Relaxed structures from a DFT study of CH2CCHCCH adsorbed on Sc/Si-terminated ScSi(010) (axes c < a < b)

They can include metastable forms and reference structures, such as a clean host or a free molecule. Learned potentials proposed many of the starting structures, and made any amorphous part.

A slab (C5H4Sc32Si32), relaxed in rev-vdW-DF2 with the first 32 atoms held:
73
Lattice="10.8048 0 0 -0.896 10.7675 0 0 0 25" pbc="T T F"
Sc 0.619 0.673 6
Sc 6.022 0.673 6
Sc 3.096 3.365 6
Sc 8.499 3.365 6
Sc 0.171 6.057 6
Sc 5.574 6.057 6
Sc 2.648 8.749 6
Sc 8.051 8.749 6
Si 3.321 0.673 6.562
Si 8.723 0.673 6.562
Si 0.395 3.365 6.562
Si 5.798 3.365 6.562
Si 2.873 6.057 6.562
Si 8.275 6.057 6.562
Si -0.053 8.749 6.562
Si 5.35 8.749 6.562
Si 4.559 2.019 8.182
Si 9.961 2.019 8.182
Si 1.634 4.711 8.182
Si 7.036 4.711 8.182
Si 4.111 7.403 8.182
Si 9.514 7.403 8.182
Si 1.186 10.095 8.182
Si 6.588 10.095 8.182
Sc 1.858 2.019 8.744
Sc 7.26 2.019 8.744
Sc 4.335 4.711 8.744
Sc 9.738 4.711 8.744
Sc 1.41 7.403 8.744
Sc 6.812 7.403 8.744
Sc 3.887 10.095 8.744
Sc 9.289 10.095 8.744
Sc 7.05 4.681 10.924
Sc 4.089 7.405 10.925
Sc 9.51 7.373 10.928
Sc 1.175 10.099 10.949
Sc 6.558 10.074 10.922
Sc 4.574 2.028 10.969
Sc 9.953 2.011 10.954
Sc 1.651 4.731 10.974
Si 9.239 10.037 11.436
Si 7.271 1.992 11.526
Si 1.889 2.058 11.478
Si 4.355 4.719 11.453
Si 9.743 4.698 11.526
Si 1.388 7.418 11.534
Si 6.795 7.37 11.453
Si 3.874 10.087 11.516
Si 0.6 0.715 12.953
Si 5.576 6.047 13.118
Si 8.003 8.672 13.051
Si 6.041 0.655 13.175
Si 8.492 3.326 13.19
Si 0.157 6.094 13.191
Si 2.619 8.738 13.176
Si 3.112 3.373 13.309
Sc 3.302 0.662 13.611
Sc 0.412 3.359 13.625
Sc 5.781 3.366 13.575
Sc 2.892 6.045 13.577
Sc 8.261 6.036 13.578
Sc 5.338 8.725 13.571
Sc 8.782 0.556 13.726
Sc -0.171 8.891 13.749
C 1.3 1.352 14.687
C 2.241 2.43 14.791
C 9.62 10.34 15.292
C 0.75 0.488 15.656
H 2.6 2.76 15.78
H 7.701 9.515 15.899
C 8.395 10.361 15.964
H 1.034 0.599 16.716
H 9.11 0.29 16.795

A slab (C5H4Sc32Si32), relaxed in rev-vdW-DF2 with the first 32 atoms held:
73
Lattice="10.8048 0 0 -0.896 10.7675 0 0 0 25" pbc="T T F"
Sc 0.619 0.673 6
Sc 6.022 0.673 6
Sc 3.096 3.365 6
Sc 8.499 3.365 6
Sc 0.171 6.057 6
Sc 5.574 6.057 6
Sc 2.648 8.749 6
Sc 8.051 8.749 6
Si 3.321 0.673 6.562
Si 8.723 0.673 6.562
Si 0.395 3.365 6.562
Si 5.798 3.365 6.562
Si 2.873 6.057 6.562
Si 8.275 6.057 6.562
Si -0.053 8.749 6.562
Si 5.35 8.749 6.562
Si 4.559 2.019 8.182
Si 9.961 2.019 8.182
Si 1.634 4.711 8.182
Si 7.036 4.711 8.182
Si 4.111 7.403 8.182
Si 9.514 7.403 8.182
Si 1.186 10.095 8.182
Si 6.588 10.095 8.182
Sc 1.858 2.019 8.744
Sc 7.26 2.019 8.744
Sc 4.335 4.711 8.744
Sc 9.738 4.711 8.744
Sc 1.41 7.403 8.744
Sc 6.812 7.403 8.744
Sc 3.887 10.095 8.744
Sc 9.289 10.095 8.744
Sc 4.537 2.04 10.92
Sc 1.647 4.692 10.914
Sc 7.041 4.713 10.95
Sc 4.118 7.419 10.946
Sc 9.529 7.385 10.943
Sc 1.187 10.085 10.946
Sc 9.942 2.011 10.959
Sc 6.586 10.101 10.954
Si 1.837 2.003 11.514
Si 7.248 2.04 11.499
Si 4.345 4.73 11.513
Si 9.733 4.693 11.497
Si 1.431 7.394 11.486
Si 6.783 7.366 11.484
Si 3.865 10.106 11.483
Si 9.333 10.13 11.477
Si 8.084 8.736 12.909
Si 0.234 5.979 13.035
Si 5.942 0.738 13.064
Si 0.6 0.639 13.198
Si 3.091 3.371 13.164
Si 8.493 3.375 13.193
Si 5.59 6.068 13.186
Si 2.655 8.755 13.156
Sc 3.301 0.683 13.588
Sc 0.4 3.344 13.593
Sc 5.782 3.379 13.594
Sc 2.874 6.063 13.591
Sc 8.585 0.565 13.709
Sc -0.071 8.589 13.728
Sc 5.421 8.87 13.67
Sc 8.411 6.172 13.763
C 7.72 8.871 14.854
C 6.773 9.851 15.172
C 9.645 7.375 15.35
C 8.467 8.039 15.746
H 0.71 6.408 15.826
C -0.042 7.148 16.121
H 6.555 10.055 16.236
H 8.175 8.091 16.811
H 0.081 7.586 17.121

A slab (C5H4Sc32Si32), relaxed in rev-vdW-DF2 with the first 32 atoms held:
73
Lattice="10.8048 0 0 -0.896 10.7675 0 0 0 25" pbc="T T F"
Sc 0.619 0.673 6
Sc 6.022 0.673 6
Sc 3.096 3.365 6
Sc 8.499 3.365 6
Sc 0.171 6.057 6
Sc 5.574 6.057 6
Sc 2.648 8.749 6
Sc 8.051 8.749 6
Si 3.321 0.673 6.562
Si 8.723 0.673 6.562
Si 0.395 3.365 6.562
Si 5.798 3.365 6.562
Si 2.873 6.057 6.562
Si 8.275 6.057 6.562
Si -0.053 8.749 6.562
Si 5.35 8.749 6.562
Si 4.559 2.019 8.182
Si 9.961 2.019 8.182
Si 1.634 4.711 8.182
Si 7.036 4.711 8.182
Si 4.111 7.403 8.182
Si 9.514 7.403 8.182
Si 1.186 10.095 8.182
Si 6.588 10.095 8.182
Sc 1.858 2.019 8.744
Sc 7.26 2.019 8.744
Sc 4.335 4.711 8.744
Sc 9.738 4.711 8.744
Sc 1.41 7.403 8.744
Sc 6.812 7.403 8.744
Sc 3.887 10.095 8.744
Sc 9.289 10.095 8.744
Sc 4.522 2.023 10.932
Sc 9.953 2.024 10.935
Sc 1.654 4.696 10.948
Sc 7.014 4.729 10.927
Sc 4.114 7.407 10.916
Sc 9.518 7.436 10.926
Sc 1.199 10.09 10.93
Sc 6.604 10.065 10.947
Si 1.841 2.019 11.497
Si 7.206 1.979 11.48
Si 9.765 4.768 11.473
Si 1.419 7.391 11.491
Si 3.907 10.096 11.498
Si 9.295 10.105 11.493
Si 4.352 4.726 11.558
Si 6.807 7.378 11.562
Si 8.413 3.431 12.922
Si 0.653 0.655 13.088
Si 2.677 8.725 13.135
Si 6.043 0.627 13.181
Si 3.041 3.341 13.167
Si 0.228 6.045 13.166
Si 8.08 8.791 13.152
Si 5.684 5.973 13.514
Sc 3.327 0.648 13.573
Sc 5.765 3.314 13.593
Sc 2.937 6.052 13.589
Sc 8.349 6.101 13.586
Sc 5.367 8.699 13.595
Sc -0.028 8.752 13.573
Sc 8.81 0.776 13.727
Sc 0.23 3.283 13.74
C 7.829 4.021 14.703
C 6.777 4.987 14.873
C 9.543 2.339 15.365
C 8.607 3.355 15.696
H 6.472 5.257 15.896
H 10.63 0.57 15.993
C 9.754 1.208 16.144
H 8.408 3.589 16.757
H 9.165 1.004 17.05

A slab (C5H4Sc32Si32), relaxed in rev-vdW-DF2 with the first 32 atoms held:
73
Lattice="10.8048 0 0 -0.896 10.7675 0 0 0 25" pbc="T T F"
Sc 0.619 0.673 6
Sc 6.022 0.673 6
Sc 3.096 3.365 6
Sc 8.499 3.365 6
Sc 0.171 6.057 6
Sc 5.574 6.057 6
Sc 2.648 8.749 6
Sc 8.051 8.749 6
Si 3.321 0.673 6.562
Si 8.723 0.673 6.562
Si 0.395 3.365 6.562
Si 5.798 3.365 6.562
Si 2.873 6.057 6.562
Si 8.275 6.057 6.562
Si -0.053 8.749 6.562
Si 5.35 8.749 6.562
Si 4.559 2.019 8.182
Si 9.961 2.019 8.182
Si 1.634 4.711 8.182
Si 7.036 4.711 8.182
Si 4.111 7.403 8.182
Si 9.514 7.403 8.182
Si 1.186 10.095 8.182
Si 6.588 10.095 8.182
Sc 1.858 2.019 8.744
Sc 7.26 2.019 8.744
Sc 4.335 4.711 8.744
Sc 9.738 4.711 8.744
Sc 1.41 7.403 8.744
Sc 6.812 7.403 8.744
Sc 3.887 10.095 8.744
Sc 9.289 10.095 8.744
Sc 4.531 2.034 10.909
Sc 10.012 2.032 10.942
Sc 7.061 4.745 10.931
Sc 9.488 7.443 10.949
Sc 6.6 10.057 10.917
Sc 1.69 4.703 10.967
Sc 4.113 7.354 10.971
Sc 1.127 10.106 10.963
Si 1.363 7.364 11.431
Si 3.824 10.038 11.372
Si 7.324 2.071 11.452
Si 9.78 4.737 11.48
Si 6.808 7.409 11.538
Si 1.877 2.019 11.566
Si 4.375 4.683 11.55
Si 9.254 10.132 11.566
Si 5.976 0.625 12.739
Si 2.585 8.778 12.99
Si 8.59 3.434 13.098
Si 0.591 0.697 13.24
Si 3.157 3.362 13.23
Si 5.634 5.99 13.163
Si 0.211 6.078 13.164
Si 7.997 8.788 13.22
Sc 0.427 3.397 13.613
Sc 8.318 6.07 13.589
Sc -0.058 8.761 13.594
Sc 3.407 0.573 13.683
Sc 8.545 0.774 13.737
Sc 5.948 3.217 13.737
Sc 2.949 6.173 13.689
Sc 5.189 8.678 13.734
C 5.872 0.551 14.645
C 3.299 9.356 14.795
C 6.758 1.58 15.093
C 3.379 8.006 15.383
C 4.185 10.367 15.356
H 2.4 7.476 15.485
H 6.965 1.627 16.183
H 3.946 7.924 16.327
H 4.276 10.374 16.456

A slab (C5H4Sc32Si32), relaxed in rev-vdW-DF2 with the first 32 atoms held:
73
Lattice="10.8048 0 0 -0.896 10.7675 0 0 0 25" pbc="T T F"
Sc 0.619 0.673 6
Sc 6.022 0.673 6
Sc 3.096 3.365 6
Sc 8.499 3.365 6
Sc 0.171 6.057 6
Sc 5.574 6.057 6
Sc 2.648 8.749 6
Sc 8.051 8.749 6
Si 3.321 0.673 6.562
Si 8.723 0.673 6.562
Si 0.395 3.365 6.562
Si 5.798 3.365 6.562
Si 2.873 6.057 6.562
Si 8.275 6.057 6.562
Si -0.053 8.749 6.562
Si 5.35 8.749 6.562
Si 4.559 2.019 8.182
Si 9.961 2.019 8.182
Si 1.634 4.711 8.182
Si 7.036 4.711 8.182
Si 4.111 7.403 8.182
Si 9.514 7.403 8.182
Si 1.186 10.095 8.182
Si 6.588 10.095 8.182
Sc 1.858 2.019 8.744
Sc 7.26 2.019 8.744
Sc 4.335 4.711 8.744
Sc 9.738 4.711 8.744
Sc 1.41 7.403 8.744
Sc 6.812 7.403 8.744
Sc 3.887 10.095 8.744
Sc 9.289 10.095 8.744
Sc 9.939 2.016 10.938
Sc 9.517 7.402 10.921
Sc 1.183 10.081 10.926
Sc 6.585 10.108 10.925
Sc 4.536 2.013 10.957
Sc 1.637 4.699 10.974
Sc 7.028 4.727 10.963
Sc 4.119 7.392 10.963
Si 6.826 7.436 11.443
Si 1.811 1.978 11.463
Si 7.244 2.021 11.496
Si 4.342 4.706 11.519
Si 9.731 4.706 11.509
Si 1.409 7.39 11.505
Si 3.882 10.09 11.491
Si 9.283 10.088 11.488
Si 0.605 0.638 13.118
Si 3.076 3.376 13.148
Si 0.151 6.066 13.13
Si 8.05 8.746 13.132
Si 6.01 0.653 13.154
Si 8.471 3.356 13.152
Si 5.616 6.066 13.196
Si 2.648 8.759 13.161
Sc 3.304 0.668 13.59
Sc 8.714 0.668 13.577
Sc 5.787 3.357 13.604
Sc 8.284 6.068 13.572
Sc -0.061 8.739 13.571
Sc 5.358 8.737 13.56
Sc 0.372 3.318 13.693
Sc 2.865 6.062 13.693
C 3.787 4.302 14.801
C 4.952 5.122 14.795
C 1.545 3.636 15.48
H 10.344 2.884 15.712
H 5.273 5.597 15.735
C 2.741 4.344 15.751
C 0.41 3.412 16.179
H 2.909 4.878 16.703
H 0.198 3.68 17.223
